DFT results

At the RPBE//rev-vdW-DF2 level, CCCHCC adsorbed on Al/Cu-terminated θ-CuAl2 (101) slab (remark: the same calculation in rev-vdW-DF2 missed its lab check) shows a formation energy with CH4(g) and H2(g) as reference states of 10.00 eV.
At the RPBE//rev-vdW-DF2 level, HCOO on the dmpd-covered Ru(10-15) surface (1.2 dmpd nm⁻²) (1.69 nm² cell, dmpd: 2,4-dimethylpentadienyl) (remark: the same calculation in rev-vdW-DF2 missed its lab check on clean surfaces) shows a formation energy taking H2O(g), CH4(g) and H2(g) as reference states of 0.88 eV.
According to r2SCAN+rVV10//rev-vdW-DF2, Hf(CpH)(NH2) adsorbed on Hf/N-terminated HfN(100) (remark: the same calculation in rev-vdW-DF2 missed its lab check) has a formation energy relative to Hf(s), CH4(g), NH3(g) and H2(g) of 3.53 eV.
At the HISS level, interstitial H near the SiO2/Si(111) interface (0.8 Å into the Si from interface 1, bonded to 2 Si at charge +1 and to 1 Si at charge -1, E_F at the Si VBM, vs. H2 molecules) (remark: one site in one model; its depth differs with its charge; not checked against measurements) shows an E^f (q = -1) of 2.80 eV.
According to r2SCAN+rVV10//rev-vdW-DF2, CH3CH2O adsorbed on the Rh(111) surface with 1.9 preadsorbed EtCp ligands per nm² (simulation cell of 1.57 nm² in the surface plane) (remark: the same calculation in rev-vdW-DF2 missed its lab check on clean surfaces; the slab's lower magnetic state isn't used) has a formation energy taking CH4(g), H2O(g) and H2(g) as reference states of 1.51 eV.
According to optB88-vdW//rev-vdW-DF2, OH adsorbed on Ir(211) precovered with 12.8 F per nm² (1.09 nm² cell) (remark: the same calculation in rev-vdW-DF2 missed its lab check on clean surfaces; the layer rearranges into a higher form than its reference, and a lower one may exist) has a formation energy with H2O(g) and H2(g) as reference states of -0.02 eV and a change in adsorbate binding energy from the clean surface (positive = weakened, negative = strengthened) of 0.69 eV.
At the HISS level, Ga on As's site near the interface of HfO2 on GaAs(110) (1.1 Å into the GaAs from interface 1, the upper (110) face of GaAs against HfO2, at a site bonded to 3 Ga + 1 Hf, Fermi level at the VBM of GaAs, against α-Ga and grey As) (remark: one site in one model; not converged with the cell's size; a hybrid's energy for a metal is a doubtful reference; not checked against measurements) shows an E^f (q = -1) of 2.96 eV and an E^f (q = -2) of 4.26 eV.
At the r2SCAN+rVV10//rev-vdW-DF2 level, TiCpCl2 adsorbed on Si/Ti-terminated Ti5Si3(0001) (remark: the same calculation in rev-vdW-DF2 missed its lab check; run without spin, with rev-vdW-DF2's change with spin added; the program warned about an electronic state; an adsorbate's ring lies on the surface, and has nearly left its metal) shows a formation energy relative to Ti(s), CH4(g), HCl(g) and H2(g) of -0.78 eV.
According to r²SCAN, a near-interface oxygen interstitial in HfO2/SiO2/strained Si0.5Ge0.5(001) (lattice-matched in plane to Si) (0.8 Å into the amorphous SiO2 from interface 1, the upper (001) face of Si0.5Ge0.5 against SiO2, bonded to 2 Si at charge 0, bonded to 2 Si at charge -2, Fermi level at the VBM of Si0.5Ge0.5, against O2 molecules) (remark: one site in one model; its rebonding leaves an atom further out short of a bond; not converged with the cell's size; not checked against measurements) has an E^f (q = 0) of -2.64 eV and an E^f (q = -1) of -2.26 eV.
According to RPBE//rev-vdW-DF2, CH3CH(CH2)CH3 adsorbed on the Al-terminated Ni2Al3(10-11) surface (remark: the same calculation in rev-vdW-DF2 missed its lab check) has a formation energy with CH4(g) and H2(g) as reference states of 2.69 eV.
At the HSE06 (relaxed in HSE06) level, interstitial oxygen in amorphous indium gallium zinc oxide (In:Ga:Zn = 2:1:2) (at a site where it rests at charge 0 as a peroxide ion, with O bonded to Zn at 1.99 Å, Zn at 2.05 Å, and O bonded to Ga at 2.10 Å, In at 2.24 Å, Zn at 2.25 Å, Fermi level at the conduction band minimum, against ½O2) (remark: a learned potential made the glass; not checked against measurements, and a related check on crystals missed; one site in one model) shows a defect formation energy E^f[X^q] for q = -2 of -0.91 eV.
According to rev-vdW-DF2, Al(acac)(CH3) adsorbed on Al/Cu-terminated η2-CuAl(001) (axes b < c < a) (acac: acetylacetonate) (remark: this method missed its lab check) has a formation energy relative to Al(s), CH4(g), H2O(g) and H2(g) of 1.96 eV.
According to r2SCAN+rVV10//rev-vdW-DF2, SiH3SiHSiH3 on the Si-terminated (111) surface of CoSi2 precovered with 9.0 Cl/nm² (simulation cell of 1.12 nm² in the surface plane) (remark: the same calculation in rev-vdW-DF2 missed its lab check on clean surfaces; the layer rearranges into a higher form than its reference, and a lower one may exist; may include a further rebuilding of the surface) has a formation energy with SiH4(g) and H2(g) as reference states of 0.81 eV.
According to optB88-vdW//rev-vdW-DF2, adsorbed SiH3SiHSiH3 on the Si-terminated (10-12) surface of NbSi2 at a preadsorbed Si coverage of 13.7 atoms nm⁻² (simulation cell of 1.53 nm² in the surface plane) (remark: the same calculation in rev-vdW-DF2 missed its lab check on clean surfaces; the layer has a lower arrangement that the search missed) has a formation energy with SiH4(g) and H2(g) as reference states of -1.04 eV.
According to r²SCAN, extra H atom at an interstitial site near the amorphous Al2O3/amorphous Si3N4 interface (within amorphous Si3N4, 2.4 Å off interface 2, attached to 1 N in charge state q = +1, to 1 Si in charge state q = -1, electron chemical potential at the VBM of a-Si3N4, H2 molecules as reference) (remark: one site in one model; not converged with the cell's size; not checked against measurements) has an E^f (q = -1) of 1.11 eV.
At the r2SCAN+rVV10//rev-vdW-DF2 level, CH2CHCH on the Si-terminated RhSi(011) surface (MnP type, axes b < a < c) with a precoverage of 6.3 Cl per nm² (simulation cell of 1.58 nm² in the surface plane) (remark: the same calculation in rev-vdW-DF2 missed its lab check on clean surfaces) shows a formation energy with CH4(g) and H2(g) as reference states of 3.31 eV and a change in adsorbate binding energy from the clean surface (positive = weakened, negative = strengthened) of 0.51 eV.
According to r²SCAN, an O vacancy near the interface of SiO2 on relaxed Si0.5Ge0.5(001) (0.0 Å into the amorphous SiO2 from interface 1, at a site bonded to 2 Si, Fermi level at the VBM of Si0.5Ge0.5, against O2 molecules) (remark: one site in one model; not checked against measurements) has an E^f (q = 0) of 4.73 eV, an E^f (q = -1) of 7.82 eV and an E^f (q = -2) of 8.74 eV.
According to DD-PBE0, interstitial O2 in amorphous In-Ga-O (In:Ga = 3:1) (at the edge of a void, where it stays an S = 1 O2 molecule at net charge 0, neither O attached to a metal, electron chemical potential at the CBM, O2 gas reservoir) (remark: a learned potential made the glass; not checked against measurements, and a related check on crystals missed; without dispersion; one site in one model) has a defect formation energy E^f[X^q] for q = 0 of 1.61 eV, a defect formation energy E^f[X^q] for q = -1 of 0.88 eV and a defect formation energy E^f[X^q] for q = -2 of 0.37 eV.
At the rev-vdW-DF2 level, CH2CH2OH adsorbed on Mo(110) precovered with 3.6 PF3 per nm² (1.12 nm² cell) (remark: this method missed its lab check on clean surfaces) shows a formation energy taking CH4(g), H2O(g) and H2(g) as reference states of 0.52 eV and a change in adsorbate binding energy from the clean surface (positive = weakened, negative = strengthened) of -0.37 eV.
According to rev-vdW-DF2, Al(CH3)2 adsorbed on Al-terminated γ-TiAl(110) precovered with 3.7 CH3CH(CH3)O per nm² (simulation cell of 1.37 nm² in the surface plane) (remark: this method missed its lab check on clean surfaces; the layer rearranges into a higher form than its reference, and a lower one may exist; the search may have missed a lower arrangement of the layer) has a formation energy relative to Al(s), CH4(g) and H2(g) of 0.18 eV.
At the r²SCAN level, interstitial O near the interface of HfO2/SiO2 on Si(001) (1.6 Å into the amorphous HfO2 from interface 2, the first interface of SiO2 with HfO2, bonded to 4 Hf at charge -2, Fermi level at the VBM of Si, against O2 molecules) (remark: one site in one model; not checked against measurements) shows an E^f (q = -2) of -3.12 eV.
At the r²SCAN level, interstitial H near the Al2O3/Ge(001) interface (0.2 Å into the Ge from interface 1, the upper (001) face of Ge against Al2O3, bonded to 1 O at charge +1, bonded to 1 Ge at charge -1, Fermi level at the VBM of Ge, against H2 molecules) (remark: one site in one model; not converged with the cell's size; not checked against measurements) shows an E^f (q = 0) of 0.73 eV.
According to r²SCAN, an O vacancy near the interface of GeO2 on Ge(001) (2.7 Å into the amorphous GeO2 from interface 1, at a site bonded to 2 Ge, Fermi level at the VBM of Ge, against O2 molecules) (remark: one site in one model; includes a wider rearrangement of the stack; its rebonding leaves an atom further out short of a bond; not converged with the cell's size; not checked against measurements) has an E^f (q = -2) of 4.25 eV.
At the optB88-vdW//rev-vdW-DF2 level, Mo(N(CH3)2) adsorbed on Si-terminated Mo3Si(110) precovered with 14.8 Si per nm² (simulation cell of 1.35 nm² in the surface plane) (remark: the same calculation in rev-vdW-DF2 missed its lab check on clean surfaces; the layer has a lower arrangement that the search missed) shows a formation energy relative to Mo(s), CH4(g), NH3(g) and H2(g) of 1.02 eV and a change in adsorbate binding energy from the clean surface (positive = weakened, negative = strengthened) of -0.62 eV.
According to r2SCAN+rVV10//rev-vdW-DF2, atomic H adsorbed on Si-terminated tetragonal MoSi2(112) precovered with 1.8 C6H6 per nm² (1.65 nm² cell) (remark: the same calculation in rev-vdW-DF2 missed its lab check on clean surfaces; an adsorbed state may be short-lived) has a ΔE_f (vs. H2(g)) of -0.41 eV.
According to HISS, an O vacancy near the interface of amorphous Al2O3 on bixbyite In2O3(001) (4.1 Å into the amorphous Al2O3 from interface 2, at a site bonded to 3 Al, Fermi level at the VBM of bixbyite In2O3, against O2 molecules) (remark: one site in one model; not checked against measurements) has an E^f (q = +1) of 2.40 eV and an E^f (q = 0) of 6.96 eV.
At the r2SCAN+rVV10//rev-vdW-DF2 level, IrF adsorbed on Al/Ir-terminated IrAl(110) precovered with 15.6 Al per nm² (1.02 nm² cell) (remark: the same calculation in rev-vdW-DF2 missed its lab check on clean surfaces) shows a formation energy relative to Ir(s), HF(g) and H2(g) of -0.99 eV and a change in adsorbate binding energy from the clean surface (positive = weakened, negative = strengthened) of -1.86 eV.
At the RPBE//rev-vdW-DF2 level, adsorbed AlH(CH3) on RhAl(110) (mixed Al/Rh termination, PF3 precoverage 3.0 nm⁻²) (simulation cell of 1.01 nm² in the surface plane) (remark: the same calculation in rev-vdW-DF2 missed its lab check on clean surfaces; a bond is so stretched that an adsorbate may be little more than its pieces) shows an energy of formation from Al(s) and CH4(g) of -0.62 eV and a change in adsorbate binding energy from the clean surface (positive = weakened, negative = strengthened) of 0.33 eV.
At the HISS level, a Ge vacancy near the interface of pseudomorphic Si on Si0.75Ge0.25(001) (2.1 Å into the Si0.75Ge0.25 from interface 1, at a site bonded to 4 Si, Fermi level at the VBM of Si0.75Ge0.25, against Ge) (remark: one site in one model; a nearby site is lower; a lower state of another sort isn't counted; not checked against measurements) shows an E^f (q = 0) of 4.91 eV and an E^f (q = -1) of 5.52 eV.
At the optB88-vdW//rev-vdW-DF2 level, atomic hydrogen on the aluminum/scandium-terminated Al3Sc(111) surface precovered with bromine at 8.6 atoms/nm² (simulation cell of 1.16 nm² in the surface plane) (remark: the same calculation in rev-vdW-DF2 missed its lab check on clean surfaces) shows a ΔE_f (vs. H2(g)) of -0.27 eV and a change in adsorbate binding energy from the clean surface (positive = weakened, negative = strengthened) of 0.16 eV.
According to HSE, N replacing O near the interface of an amorphous Al2O3 layer on amorphous InGa3Zn2O8 (5.2 Å into the amorphous Al2O3 from interface 1, at a site bonded to 4 Al, Fermi level at the VBM of amorphous InGa3Zn2O8, against N2 molecules and O2 molecules) (remark: one site in one model; includes a wider rearrangement of the stack; not checked against measurements) has an E^f (q = +3) of -0.10 eV and an E^f (q = +2) of 1.78 eV.
According to optB88-vdW//rev-vdW-DF2, Ni(CH3CH(CH3)NCHCHNC(CH3)CH3) adsorbed on Ni/Si-terminated NiSi(010) (axes b < a < c) (remark: the same calculation in rev-vdW-DF2 missed its lab check) has a formation energy relative to Ni(s), CH4(g), NH3(g) and H2(g) of 4.92 eV.